- cubic gallium mononitride, -1.5% strain applied along the [111] axis: MS-B86bl ΔE vs. the undeformed cell 2.966 meV/atom, σ_uniaxial (tensile > 0) -5.708 GPa
- Pt3Au2Cu (P-3m1), -1.5% strain applied along the [1-100] axis: EAM (force field) ΔE vs. the undeformed cell 1.484 meV/atom, σ_uniaxial (tensile > 0) -2.122 GPa
- 2H-barium nickel trioxide, +3% biaxial strain parallel to (0001), zero out-of-plane strain: DFT-PBEsol ΔE vs. the undeformed cell 15.46 meV/atom, average in-plane stress (σ_xx + σ_yy)/2 (tensile > 0) 5.917 GPa
- rubidium hexafluoridobromate(V) (RbBrF6) (R-3m), (10-10)-plane biaxial strain: -1.5%: PET-OMat-S (machine-learned potential) ΔE vs. the undeformed cell 0.572 meV/atom, average in-plane stress (σ_xx + σ_yy)/2 (tensile > 0) -0.358 GPa
- Hf2TaSe3Te3 (P3m1), -4.5% biaxial strain parallel to (0001), zero out-of-plane strain: rVV10 ΔE vs. the undeformed cell 42.90 meV/atom, average in-plane stress (σ_xx + σ_yy)/2 (tensile > 0) -6.026 GPa
- InBN2 (P-4m2), +3% strain applied along the [001] axis: SevenNet-l3i5+D3(BJ) (machine-learned potential) ΔE vs. the undeformed cell 7.605 meV/atom, σ_uniaxial (tensile > 0) 8.169 GPa
- Sr4GeTeI2 (P2/m), +1.5% strain applied along the [100] axis: DFT-PBEsol ΔE vs. the undeformed cell 0.976 meV/atom, σ_uniaxial (tensile > 0) 0.562 GPa
- beta-indium(II) selenide (P63/mmc), +1% [11-20] uniaxial strain, lateral dimensions fixed: DFT (LDA) ΔE vs. the undeformed cell 0.616 meV/atom, σ_uniaxial (tensile > 0) 0.690 GPa
- Ga3TeSe2 (Cm), (001)-plane biaxial strain: +1%: PET-OMAD-S+D3(BJ) (machine-learned potential) ΔE vs. the undeformed cell 1.113 meV/atom, average in-plane stress (σ_xx + σ_yy)/2 (tensile > 0) 0.702 GPa
- lime (CaO), (111)-plane biaxial strain: +0.8%: DFT-PBEsol ΔE vs. the undeformed cell 1.307 meV/atom, average in-plane stress (σ_xx + σ_yy)/2 (tensile > 0) 1.911 GPa
- Hg2SnSiAs4 (I-4), (001)-plane biaxial strain: -1%: DFT (LDA) ΔE vs. the undeformed cell 1.271 meV/atom, average in-plane stress (σ_xx + σ_yy)/2 (tensile > 0) -0.773 GPa
- MgCdZn2O4 (I-4m2), (001)-plane biaxial strain: +1%: DFT (LDA) ΔE vs. the undeformed cell 1.896 meV/atom, average in-plane stress (σ_xx + σ_yy)/2 (tensile > 0) 2.894 GPa
- Mg3ZnO4 (Pm-3m), (001)-plane biaxial strain: +2%: DFT-PBEsol ΔE vs. the undeformed cell 6.518 meV/atom, average in-plane stress (σ_xx + σ_yy)/2 (tensile > 0) 5.535 GPa
- Nb (Fddd), +1.5% biaxial strain in the (010) plane, other dimensions held: EAM (force field) ΔE vs. the undeformed cell 7.522 meV/atom, average in-plane stress (σ_xx + σ_yy)/2 (tensile > 0) 4.167 GPa
- RbLiBr2 (Immm), -0.75% strain applied along the [100] axis: r2SCAN+SOC ΔE vs. the undeformed cell 0.132 meV/atom, σ_uniaxial (tensile > 0) -0.179 GPa
- tantalum monophosphide (TaP) (I41md), (001)-plane biaxial strain: +1.6%: MACE-MPA-0 (machine-learned potential) ΔE vs. the undeformed cell 9.588 meV/atom, average in-plane stress (σ_xx + σ_yy)/2 (tensile > 0) 6.097 GPa
- MgPb2SnS4 (P2/m), +2.4% [100] uniaxial strain, lateral dimensions fixed: DFT (LDA) ΔE vs. the undeformed cell 4.085 meV/atom, σ_uniaxial (tensile > 0) 2.346 GPa
- wurtzite cadmium monosulfide, +2% strain applied along the [0001] axis: DFT-PBEsol ΔE vs. the undeformed cell 2.054 meV/atom, σ_uniaxial (tensile > 0) 1.366 GPa
- In3GaP3As (Amm2), (001)-plane biaxial strain: +3%: DFT-PBEsol ΔE vs. the undeformed cell 12.13 meV/atom, average in-plane stress (σ_xx + σ_yy)/2 (tensile > 0) 2.545 GPa
- HfSeH2 (R-3m), -1% biaxial strain in the (0001) plane: r2SCAN+D3(BJ) ΔE vs. the undeformed cell 2.077 meV/atom, average in-plane stress (σ_xx + σ_yy)/2 (tensile > 0) -2.672 GPa
- HfSnO4 (Cmmm), (001)-plane biaxial strain: -0.5%: SevenNet-0 (machine-learned potential) ΔE vs. the undeformed cell 0.600 meV/atom, average in-plane stress (σ_xx + σ_yy)/2 (tensile > 0) -1.532 GPa
- half-Heusler TiCoSb (F-43m), +2.4% biaxial strain in the (001) plane, other dimensions held: PET-OMAD-S (machine-learned potential) ΔE vs. the undeformed cell 19.62 meV/atom, average in-plane stress (σ_xx + σ_yy)/2 (tensile > 0) 7.383 GPa
- CsPbCO3F (P-6m2), +1.5% biaxial strain parallel to (0001), zero out-of-plane strain: PET-OMat-S (machine-learned potential) ΔE vs. the undeformed cell 2.544 meV/atom, average in-plane stress (σ_xx + σ_yy)/2 (tensile > 0) 1.391 GPa
- dilithium oxide (Li2O) (Fm-3m), +0.5% strain applied along the [001] axis: PET-MAD-S 1.6 (machine-learned potential) ΔE vs. the undeformed cell 0.160 meV/atom, σ_uniaxial (tensile > 0) 1.223 GPa